{"compound": "amorphous HfO2 with 6.7×10¹⁴ OH/cm²", "system": "tetrakis(tert-butoxo)hafnium adsorbed on a full inhibitor layer of (dimethylamino)trimethylsilane (bound by SiMe3(NMe2) + H* → SiC3H9* + C2H7N; 2.5 per nm²), less one molecule per cell,, supercell area of 1.19 nm²", "method": "optB88-vdW//r²SCAN+rVV10", "remark": "not checked against measurements; crowded by its periodic images; one patch of a glass that a learned potential made", "molecular ΔE_ads (negative for binding) [eV]": -1.69}
{"compound": "gas-phase dissociation Mo(C4H6)(CO)2⁺ → Mo(CO)2 + 1,3-C4H6⁺", "system": "ligand: butadiene", "method": "ωB97M-V//ωB97X-D3(BJ)", "remark": "not checked against measurements; a ground state's spin is unsure", "dissociation energy D_0 [eV]": 4.80}
{"compound": "hydrogen-free a-SiOC containing 9 at.% carbon (Si42C10O64 cell)", "system": "one H2 molecule, bottleneck geometry for a single cell: centre to nearest atom of the empty glass 2.33 Å, ring composition 10 Si, 1 C and 9 O, shortest guest–glass separation H···O 2.20 Å", "method": "PBE0-D3(BJ) on r²SCAN+rVV10 geometries", "remark": "not checked against measurements; the glass is a bond-switching model", "E_TS − E_gas for permeation (TS: highest point of the easiest path through the glass, gas: free-gas reference state) [eV]": 0.09, "E_TS − E_min for diffusion (TS: highest point of the easiest path through the glass, min: lowest-energy site) [eV]": 0.24}
{"compound": "Ir(111) slab with a p(2×2) array of O adatoms in threefold fcc positions (¼ monolayer)", "system": "C atom (bonded to 3 C and Pt) of intact adsorbed Pt(MeCp)Me3, areal coverage of 0.98 per square nanometer", "method": "r²SCAN on r²SCAN+rVV10 geometries", "Bader effective charge of carbon in the ground state [e]": -0.10, "Bader charge of C with the core hole (hole charge included) [e]": -1.20, "Bader electron gain ΔN of the adsorbate in response to core ionization (overestimates the transferred charge)": 0.62}
{"compound": "decomposition of surface-bound Ti(CH3)Cl2 to surface-bound TiCl2 and CH3 on aluminum-terminated Al3Ti(110)", "method": "RPBE//rev-vdW-DF2", "remark": "this method puts whole depositions too far uphill", "reaction energy with each species adsorbed separately [eV]": 0.08}
{"compound": "gas-phase dissociation BH2(NMe2) → BH2 + NMe2", "method": "CCSD(T)//ωB97X-D3(BJ)", "remark": "not checked against measurements", "BDE at 0 K [eV]": 5.68}
{"compound": "N2O adsorbed on clean Ge(100)-(2×2), primitive cell, buckled dimers", "system": "molecular adsorbate, areal density 0.78 nm⁻²", "method": "rev-vdW-DF2//r²SCAN+rVV10", "remark": "the same calculation in r2SCAN+rVV10 missed its lab check; at best metastable, as a reacted form is lower in r2SCAN+rVV10", "E_ad (negative values indicate attraction to the surface) [eV]": -0.22}
{"compound": "the gas-phase reaction NbCl3 → NbCl2 + Cl", "method": "a collision-limit estimate on ωB97M-V//PBE0-D3(BJ)", "remark": "not checked against measurements", "log₁₀ of the upper-bound high-pressure-limit rate coefficient in s⁻¹ at 200 °C": -30.3, "log₁₀ of the upper-bound high-pressure-limit rate coefficient in s⁻¹ at 300 °C": -22.2, "log₁₀ of the upper-bound high-pressure-limit rate coefficient in s⁻¹ at 400 °C": -16.5}
{"compound": "dissociative attachment process e + InCl2(PH3) → Cl⁻ + InCl(PH3) in the gas phase", "method": "B2GP-PLYP-D3(BJ)//ωB97X-D3(BJ)", "remark": "not checked against measurements", "thermodynamic threshold (T = 0 K) [eV]": -1.49}
{"compound": "interstitial O in amorphous In-Zn oxide (In:Zn = 1:3)", "system": "at a site where it rests at charge 0 as a peroxide ion, with O bonded to Zn at 2.07 Å, In at 2.28 Å, In at 2.41 Å, and O bonded to Zn at 2.05 Å, Zn at 2.10 Å, In at 2.22 Å", "method": "r2SCAN meta-GGA", "remark": "a learned potential made the glass; not checked against measurements, and a related check on crystals missed; one site in one model; includes a lasting rearrangement of the glass", "E(0/2-) - E_VBM [eV]": 0.38}
{"compound": "H-terminated Si(001)-(2×1) apart from the reaction site, with one Ge atom in the nearest equivalent top-layer site not bonded to the reaction site", "system": "reaction SiH2Cl2(g) → SiH2Cl* + Cl* (dissociative adsorption) at the two atoms of one dimer (bare Si and bare Si), surface supercell of 2.36 nm²", "method": "transition-state theory on r²SCAN+rVV10", "remark": "this method missed its lab check on barriers", "log10 k (s⁻¹) for barrier crossing from the adsorbed state, 800 °C": 11.7, "log10 k (s⁻¹) for barrier crossing from the adsorbed state, 1000 °C": 11.7}
{"compound": "a-InGaZnO (In:Ga:Zn = 4:2:3) with one O atom replaced by Cl", "system": "O site coordinated by one Ga (1.82 Å), two Zn (1.97, 2.02 Å) and one In (2.26 Å) in the pristine host", "method": "HISS", "remark": "a learned potential made the glass; not checked against measurements; one site in one model; includes a lasting rearrangement of the glass", "V_O filling energy per ½Cl2 (charge 0 vacant, +1 occupied, ε_F at the CBM, negative if energy is released) [eV]": -1.76, "V_O filling energy per ½Cl2 (charge +2 vacant, +1 occupied, ε_F at the CBM, negative if energy is released) [eV]": -1.89}